First-principles data

clean Si(001)-2×1, with one Ge atom in the nearest like top site that isn't bonded to the site, reaction AsH3(g) → AsH2* + H* (dissociative adsorption) at the two atoms of one dimer (bare Si and bare Si), 2.36 nm² cell
functional: r2SCAN+rVV10
interatomic distance of the newly created As-Si bond in the reaction product: 2.38 Å
interatomic distance of the newly created H-Si bond in the reaction product: 1.49 Å

H-covered Si(001)-2×1 with rebonded SB steps, reaction AsH3(g) + H* → AsH2* + H2(g) (exchange with a surface group; the two bonds swap partners) at a surface Si atom that is rebonded to a step, 4.73 nm² cell
functional: r2SCAN+rVV10
interatomic distance of the newly created As-Si bond in the reaction product: 2.38 Å